(2×2)-O/Ir(111), 0.25 ML in fcc hollow sites, band of the umbrella of CH3 bonded to Pt (the higher in wavenumber of 2 such; one mode per cell) at the reacting site after the step Pt(MeCp)Me3 → C9H15Pt* + H* (Pt(MeCp)Me3 dissociates at a C-H bond of the ring's methyl), 1.0 nm² supercell; GGA-PBEsol (remark: not checked against measurements; the product may have lower forms); infrared intensity (per cell, field normal to the surface) 23 km/mol